| crystal | space group | system | method | average Li intercalation voltage [V] | gravimetric capacity when filled with Li [mAh/g] |
|---|---|---|---|---|---|
| MoO₈P₂ | P1 | element: Li | r²SCAN+U | 4.28 | 92 |